Calculated properties

compound, symmetry, theory, remark, result
cubic Mn₂PtZn, F4̄3m, r2SCAN + SOC, -, μ₀M_spin 0.06 T
triclinic Hg₂RhF₈, P1̄, r2SCAN meta-GGA, -, mean atomic volume 13.9 Å³/atom
tetragonal Ti₄WIr₅, P4/mmm, r2SCAN meta-GGA, -, rigidity modulus 102 GPa; modulus of elasticity 272 GPa; negative ratio of transverse to axial strain 0.33; density 14.9 g cm⁻³; hydrostatic bulk modulus 266 GPa; universal anisotropic index 0.44
cubic Co₃Al₃Si₄, Im3̄m, r2SCAN meta-GGA, "metallic, and in good metals electrons carry most of the heat", electronic heat conductivity λe at 300 K by the Wiedemann–Franz–Lorenz law 24 W/(m·K); K/G 2.63; vl 7.15 km s⁻¹; transverse elastic wave velocity vt 3.59 km s⁻¹; average elastic wave velocity vm 4.03 km s⁻¹; Debye characteristic temperature 510 K; κ_min 1.4 W/(m·K)
AgScSnSe3, Cmcm, r2SCAN meta-GGA, -, elastic stiffness constant C44 12.6 GPa; elastic stiffness constant C55 21.0 GPa; elastic stiffness constant C66 21.0 GPa
rhombohedral YPd₂Ga, R3̄m, r2SCAN meta-GGA, -, n(Y 4d) per atom summed over filled states 1.9; mean energy of the filled yttrium 4d states measured from the Fermi level -2.66 eV; n(Pd 4d) per atom summed over filled states 9.3; mean energy of the filled palladium 4d states measured from the Fermi level -3.44 eV; n(Ga 4s) per atom summed over filled states 1.2; mean energy of the filled gallium 4s states measured from the Fermi level -6.91 eV
orthorhombic KSrPS₄, Pnma, r2SCAN+rVV10, -, E_hull 0.0 meV/atom; cohesive energy per atom 4.05 eV atom⁻¹; density 2.63 g cm⁻³
trigonal La₂Pd₁₂As₇, P3̄, r2SCAN meta-GGA, -, n(La 5d) per atom summed over filled states 2.2; mean energy of the filled lanthanum 5d states measured from the Fermi level -2.88 eV; n(La 4f) per atom summed over filled states 0.2; mean energy of the filled lanthanum 4f states measured from the Fermi level -2.17 eV; n(Pd 4d) per atom summed over filled states 9.2; mean energy of the filled palladium 4d states measured from the Fermi level -3.32 eV